Calculated properties

Calculations on gold gallium oxide (Au3GaO4) [No. 2] with derived from AFQMC on cohesion (with the RPA's size correction) yield a correlation component E_coh^corr of the cohesive energy of 2.30 eV per atom.